Formula  Symmetry  System  Method  Distance from the Gd atom to its nearest neighbour, Te (charge 0) [Å]  Displacement of the Gd atom from the lattice site (charge 0) [Å]  Distance from the Gd atom to its nearest neighbour, Te (charge -2) [Å]  Displacement of the Gd atom from the lattice site (charge -2) [Å]
2H-MoTe2  P63/mmc  Gd on Mo's site  r²SCAN+rVV10  2.93  0.03  2.91  0.01